Task: estimate the rev-vdW-DF2 result for Cu(hfac)(cod) adsorbed on Al-terminated θ-CuAl2(001) precovered with 13.7 H per nm² (1.83 nm² cell, cod: 1,5-cyclooctadiene, hfac: hexafluoroacetylacetonate) (remark: the surface itself rearranges; the layer rearranges into a higher form than its reference, and a lower one may exist; an adsorbed state may be short-lived; it may split as it lands; may include a further rebuilding of the surface).
Answer: maximum O-C bond length within the adsorbate 1.45 Å and maximum C-F bond length within the adsorbate 1.38 Å

Q: What does binary-encounter-Bethe (BEB) theory on G0W0 levels//ωB97X-D3(BJ) give for gaseous LaCl2(OMe) (name: dichloro(methoxo)lanthanum) (remark: not checked against measurements)?
A: The total EI cross section (100 eV) is 17.0 Å², the total EI cross section (200 eV) is 13.2 Å², the total EI cross section (500 eV) is 7.66 Å² and the total EI cross section (1000 eV) is 4.61 Å².

Q: What does rev-vdW-DF2 give for the decomposition of CH3OH* to CH2OH* + H* over Ir(111) in the presence of coadsorbed cyclopentadienyl (Cp) at 1.9 nm⁻² (surface cell area 1.61 nm²) (remark: this method missed its lab check on clean surfaces' barriers; the layer has a lower arrangement that the search missed; it binds differently on the clean surface; the clean surface's cell may differ in width)?
A: The change in apparent activation energy relative to the clean surface, both measured from the gas phase is 0.17 eV.

Q: What does r2SCAN ΔSCF give for a metal with a share of the trapped electrons at an O vacancy (charge 0) in a-InGaZnO (In:Ga:Zn = 2:1:2) (remark: not checked against measurements; a learned potential made the glass; some sites may ionize in a larger cell)?
A: The ΔE_B(In 3d) relative to the In average in the defect-free film (mean of 20 sites where the atom is In) is -0.34 eV, the lower end of the range of In 3d binding-energy shifts ΔE_b at 20 In sites (zero at the In mean of the film without defects) is -0.90 eV, the In 3d chemical shift with respect to the average In 3d binding energy in the defect-free film, highest of 20 sites where that atom is indium is 0.02 eV, the In 3d binding energy shift scatter (1σ, 20 sites where the selected atom is In) is 0.27 eV, the avg. ΔBE(In 3d) (3 sites bonded to 3 O, vs. mean In BE of the defect-free film) is -0.41 eV and the avg. ΔBE(In 3d) (12 sites bonded to 4 O, vs. mean In BE of the defect-free film) is -0.32 eV.

Q: What does HSE06 hybrid DFT give for a Mn–B defect pair (Mn_Ga–B_Ga) in GaN (charge +2, spin 1, about Cs symmetry, nucleus: Mn with 4 N at 1.69 to 1.85 Å, part of the defect and with the most spin) (remark: not checked against measurements)?
A: The ⁵⁵Mn quadrupole coupling constant C_Q is 23.0 MHz and the η_EFG is 0.80.

Q: What does r2SCAN on HSE06 geometries give for In on Hf's site in HfO2 in Pca21 (charge -2, spin 1/2, about C1 symmetry, nucleus: O with 3 Hf at 2.05 to 2.14 Å, 2.55 Å from the atom with the most spin) (remark: this charge is never the stable one; the electron may be partly the host's own; in a test radical the isotropic part was over 25% off the all-electron value)?
A: The ¹⁷O Fermi contact term is -63.9 MHz and the ¹⁷O dipolar hyperfine coupling T (A∥ = a_iso + 2T) is -3.65 MHz.

Q: What does HSE06 ΔSCF on r2SCAN+rVV10 geometries give for a C atom (in C8H21N2Si; bonded to N and 3 C; one of 2 alike) of reacted SiH2(NHtBu)2 (split into C8H21N2Si (on Cu and O) and OH (with O from the slab, with no bond to the surface)) on clean (111) surface of Cu2O (surface concentration Γ = 0.81 nm⁻²) (remark: not checked against measurements; another termination may be more stable; the surface is metastable, as it has a lower form; includes a rearrangement of the slab; other products may be lower)?
A: The core-level C 1s binding-energy shift (relative to C bonded to N and 3 C in gaseous SiH2(NHtBu)2) is 0.27 eV.

Q: What does r2SCAN meta-GGA give for an O atom (bonded to 2 Ga and 2 Zn; to 2 Ga and 1 Zn without the defect; 2.49 Å from the defect) at an O vacancy holding one H (charge -1; as H on metal; the missing O was bonded to 2 Ga and 1 Zn; nearest metals Zn at 1.7 Å, Ga at 1.9 Å, Zn at 2.5 Å, Zn at 3.0 Å and Ga at 3.1 Å) in a-GaZnO (Ga:Zn = 1:1) (remark: such values missed their lab check; a learned potential made the glass; metals trap two of the electrons; includes a lasting rearrangement of the glass)?
A: The ¹⁷O quadrupolar coupling constant C_Q is 1.77 MHz and the quadrupolar asymmetry is 0.41.

Task: estimate the PBEsol ΔSCF on HSE06 geometries result for a Si atom (bonded to 3 O at 1.65 to 1.66 Å and 1 Si at 2.42 Å; 1.4 Å from the defect's centre; 5.2 Å into the amorphous SiO2 from the interface) at an O vacancy (charge 0; 6.2 Å into the amorphous SiO2 from the interface) in a stack of interface model of monoclinic HfO2(001) on a-SiO2 (remark: atoms' shifts narrowly missed their lab check; one small model of the interface; the frozen core made Si's shifts 12% too large in test molecules).
Answer: XPS binding-energy shift of Si 2p from the same atom's defect-free value -0.63 eV, ΔE_B^initial(Si 2p) vs. the same atom without the defect -0.20 eV and Si 2p chemical shift due to final-state effects, relative to the same atom in the defect-free system -0.43 eV

Task: estimate the ωB97X-D3(BJ) result for the transition state of the gas-phase reaction Mo(N(CH3)2)4 + cyclo[NHSiH2NHSiH2] → Mo(NHSiH2NHSiH2N(CH3)2)(N(CH3)2)3 (singlet path, step 1 of 2; second reactant: a molecular model of a silazane ring of two Si; surface modeled: silicon nitride).
Answer: modulus of the imaginary frequency ω‡ 36 cm-1 and net Hirshfeld charge on the first reactant moiety 0.27 e

Q: What does r2SCAN-D4//ωB97X-D3(BJ) give for the gas-phase dissociative electron attachment e⁻ + ScCp2(SH) → ScCp(SH)⁻ + Cp (remark: not checked against measurements; a ground state's spin is unsure)?
A: The thermodynamic energy threshold E_thr at 0 K is 3.61 eV.

Task: estimate the HSE06 hybrid DFT result for a vacancy–Si defect pair (Vac_Al–Si_Al) in AlN (charge 0, spin 1, about C1 symmetry, nucleus: Al with 4 N at 1.87 to 1.89 Å, 1.89 Å from the atom with the most spin) (remark: the isotropic part lacks core polarization).
Answer: smallest-magnitude principal component of A(²⁷Al) -11.1 MHz, intermediate-magnitude principal value of the ²⁷Al hyperfine tensor -13.1 MHz and largest-magnitude principal component of A(²⁷Al) -13.4 MHz

Task: estimate the harmonic transition-state theory on RPBE//rev-vdW-DF2 result for Ru(CH3CH(CH2)CH3)F4(ad) → RuF4(ad) + CH3CH(CH2)CH3(ad) on RuAl(110) (Al/Ru termination).
Answer: base-10 logarithm of the forward reaction rate constant in s⁻¹ at 200 °C -6.6, base-10 logarithm of the forward reaction rate constant in s⁻¹ at 300 °C -3.3, base-10 logarithm of the forward reaction rate constant in s⁻¹ at 400 °C -1.0 and log10 of the reverse rate coefficient in s⁻¹ per surface site at 300 °C, for unit coverages of the reacting species -4.5

Q: What does r2SCAN meta-GGA give for an O atom (bonded to 4 Zn; 3.72 Å from the defect) (the lower in coupling of 2 such) at an O vacancy (charge +2; the missing O was bonded to 2 Ga and 1 Zn; nearest metals Ga at 2.1 Å, Zn at 2.6 Å, Zn at 3.0 Å, Ga at 3.3 Å and Zn at 3.4 Å) in a-GaZnO (Ga:Zn = 1:5) (remark: such values missed their lab check; a learned potential made the glass; the sign means little, as η is near 1)?
A: The ¹⁷O quadrupolar coupling constant C_Q is 1.89 MHz and the quadrupolar asymmetry is 0.91.

Task: estimate the r2SCAN meta-GGA result for Mg diffusion along the Σ9 (221)[1-10] symmetric tilt grain boundary in fcc Cu (remark: this method missed its lab check).
Answer: segregation energy referenced to the solute's lowest-energy site in bulk Cu (negative values favor segregation) -0.32 eV

Task: estimate the r2SCAN meta-GGA result for a Ga atom (bonded to 4 O; 2.73 Å from the defect) at an O vacancy (charge +2; the missing O was bonded to 2 In and 1 Ga; nearest metals Ga at 2.0 Å, In at 2.3 Å, In at 2.5 Å, Ga at 2.7 Å and In at 3.0 Å) in a-InGaO (In:Ga = 2:1) (remark: not checked against measurements; a learned potential made the glass; without the cell's charged background, about 0.2 eV higher per unit of positive charge; with the core hole its sign may differ).
Answer: initial-state Ga 1s core-level shift (CLS) from the mean Ga binding energy in the defect-free film 0.07 eV and change in the atom's initial-state Ga 1s binding energy on introducing the defect 0.02 eV

Task: estimate the HSE06-D3(BJ)//r2SCAN+rVV10 result for the reaction SiH3(g) + Cl* → SiH3Cl(g) (abstraction by a radical) at a surface Sn atom next to Ge on Cl/Ge(001)-(2×1) (2.56 nm² surface cell) (remark: not checked against measurements).
Answer: reaction energy from separated reactants to separated products -1.24 eV, reaction energy from separated reactants to adsorbed products, before desorption -1.61 eV and desorption energy E_des (gaseous product) 0.37 eV

Q: What does HSE06 hybrid DFT give for a N atom occupying an O lattice site (N_O) in A-La2O3 (net spin moment: 1 μB for charge +4, 2 μB for charge +3, metastable defect configuration for charge +4) (remark: may be a broken-symmetry spin state; one charge is never the lowest (negative U); such energies were too low in their lab check)?
A: The photon energy of vertical emission on electron capture at charge +4, if radiative is 3.99 eV.

Task: estimate the LAK on r2SCAN geometries result for an O atom (bonded to 1 Ga and 2 Zn; 2.88 Å from the defect) at an O vacancy holding two H (charge 0; as two H on metals; the missing O was bonded to 1 In and 3 Zn; nearest metals Zn at 1.8 Å, In at 1.9 Å, Zn at 2.0 Å, Zn at 3.2 Å and Zn at 3.2 Å) in reduced-density amorphous InGaZnO4 (ρ = 4.75 g cm⁻³) (remark: such values missed their lab check; a learned potential made the glass; includes a lasting rearrangement of the glass).
Answer: ¹⁷O quadrupolar coupling constant C_Q 4.67 MHz

Task: estimate the PBE0-D3(BJ) on r2SCAN+rVV10 geometries result for the reaction S-S + NH3 → S-NH2 + H-S of one molecule with one S-S bond in GeS2 (amorphous) (at the bond with the lowest TS energy found) (remark: barely checked against measurements; a learned potential made the glass; probably about 0.2 eV too low, to judge by coupled cluster on molecules; includes the molecule's move from another atom, where it may react more easily).
Answer: E_a (from the molecule's lowest state next to the bond) 2.09 eV

Task: estimate the HSE06-D3(BJ)//r2SCAN+rVV10 with a ωB97M-V cluster correction result for the etch step (*O)3Si(OSi(CH3)3) + HF(g) + NH3(g) → (*O)3SiF + NH3(g) + Si(CH3)3(OH)(g) (HF replacing OSi(CH3)3, with NH3 as the proton's relay) on amorphous SiO2 with 2.1 OSiMe3 and 2.1 OH per nm² (at the Si that starts bonded to O at 1.59, O at 1.61, O at 1.65 and O at 1.65 Å, whose 1.59 Å bond breaks, 1.45 nm² cell) (remark: not checked against measurements; one patch of a glass that a learned potential made; one site of one small amorphous model).
Answer: combined adsorption energy E_ads of both molecules in the pre-reaction complex (negative if favourable) -1.31 eV, reaction energy from separated reactants to separated products 0.14 eV, reaction energy from separated reactants to adsorbed products -0.63 eV and energy change on desorption of both gaseous product molecules 0.77 eV

Task: estimate the DD-PBE0 on HSE06 geometries result for substitutional Cd (Cd_C) in cubic C in No. 227 (charge 0, spin 1, about C3v symmetry, nucleus: Cd with 12 C at 1.89 to 2.57 Å, part of the defect, 1.92 Å from the atom with the most spin).
Answer: spin density integrated over the atom's Voronoi cell 0.222 electrons

Task: estimate the CCSD(T)//ωB97X-D3(BJ) result for the gas-phase reaction TaHBr4 + H2 → TaH2Br3 + HBr (remark: the same calculation in ωB97M-V missed its lab check on activation energies; the saddle lies below the separated products; its basis overbinds saddles with such heavy atoms, so the barrier is probably too low).
Answer: activation enthalpy ΔH‡ at 298 K for the singlet pathway from isolated reactants 127.3 kJ mol⁻¹

Q: What does G0W0@ωB97X-D3(BJ)//ωB97X-D3(BJ) give for gaseous Rh(C4H6) (name: (butadiene)rhodium) (remark: not checked against measurements)?
A: The ionisation energy of occupied level 13, counted from the highest, degenerate levels grouped is 14.9 eV, the ionisation energy of occupied level 14, counted from the highest, degenerate levels grouped is 16.8 eV, the ionisation energy of occupied level 15, counted from the highest, degenerate levels grouped is 17.7 eV, the ionisation energy of occupied level 16, counted from the highest, degenerate levels grouped is 20.4 eV, the ionisation energy of occupied level 17, counted from the highest, degenerate levels grouped is 23.0 eV and the ionisation energy of occupied level 18, counted from the highest, degenerate levels grouped is 25.5 eV.

Q: What does PBEsol on r2SCAN geometries give for Mg diffusing by the vacancy mechanism in trigonal Al3Ni2 in No. 164 (starting from an Mg_Ni–V_Ni pair, whose minimum-energy arrangement puts Mg on the Al sublattice) (remark: the same calculation in r2SCAN missed its lab check; an upper bound)?
A: The activation energy of diffusion at a fixed vacancy concentration is 1.88 eV.

Task: estimate the r2SCAN meta-GGA result for a metal with a share of the trapped electrons at an O vacancy (charge 0) in a-InGaZnO (In:Ga:Zn = 2:3:1) (remark: such values missed their lab check, which had only other elements; a learned potential made the glass; some sites may ionize in a larger cell; some sites include a lasting rearrangement of the glass).
Answer: ¹¹⁵In C_Q magnitude (mean of the 5 sites with 5 O neighbors) 205 MHz

Task: estimate the r2SCAN meta-GGA result for Ba-substituted polar orthorhombic Hf0.5Zr0.5O2 with Ba on 3.12% of cation sites and 1.56% of the O sites vacant to compensate it ((001)-oriented film at +2% biaxial strain, single Zr16Hf15BaO63 special quasirandom structure, lowest unconstrained polarization-switching path found for 32 formula units) (remark: not checked against measurements; the path passes a structure below both polar states; its saddle is one of uniform reversal).
Answer: ferroelectric switching energy barrier 15.4 meV per formula unit

Q: What does r2SCAN meta-GGA give for a recoiling F atom in AlF3 (α-AlF3 structure, bonded to 2 Al, 176-atom cell at 0 K, kicked along [-0.81 -0.19 1 0.1], 79° from pointing at a bonded neighbour, on a line that passes 0.8 Å from the F atom 3.3 Å ahead, one trajectory after a recoil of 35.7 eV) (remark: not checked against measurements)?
A: The trajectory's peak potential energy above that of the defect-free crystal is 24.60 eV.

Q: What does optB88-vdW//rev-vdW-DF2 give for the reaction Hf(NH3)CpCl3* → Hf(HCl)(NH2)CpCl2* on Hf/N-terminated HfN(100) (remark: the same calculation in rev-vdW-DF2 missed its lab check; an adsorbate's ring lies on the surface, and has nearly left its metal; the barrier may be far too high, as the path may not begin at the reactant's lowest pose; a reactant or product has no intact minimum; further bonds break past the saddle)?
A: The activation energy from the adsorbed reactant is 2.14 eV.

Q: What does HSE06 on r2SCAN geometries give for an O atom (bonded to 3 In; 3.99 Å from the defect) at an O vacancy holding two H (charge +2; as one H on metal and a hydroxyl; the missing O was bonded to 2 Ga and 1 Zn; nearest metals Ga at 1.8 Å, Ga at 1.9 Å, Zn at 2.6 Å, Ga at 2.9 Å and Ga at 3.7 Å) in a-InGaZnO (In:Ga:Zn = 1:4:1) (remark: such values missed their lab check; a learned potential made the glass)?
A: The ¹⁷O quadrupolar coupling constant C_Q is 4.99 MHz.

Task: estimate the ωB97M-V//ωB97X-D3(BJ) result for the gas-phase reaction W(OH)3F3 + H2O → W(OH)4F2 + HF (remark: this method missed its lab check on activation energies).
Answer: activation enthalpy ΔH‡ at 298 K for the singlet pathway from isolated reactants 55.6 kJ mol⁻¹

Q: What does HSE06-D3(BJ)//r2SCAN+rVV10 give for the reaction Fe* + 3 F* + 3 Al(CH3)3(g) → Fe vacancy + Fe(CH3)3(g) + 3 AlF(CH3)2(g) at a top Fe atom (originally bonded to 5 F) on FeF3(01-12) slab at its fivefold-coordinated site (1.33 nm² surface cell) (remark: r2SCAN+rVV10 missed its lab check on which materials etch; its electronic state is in doubt)?
A: The ΔE_overall per atom removed is 2.67 eV.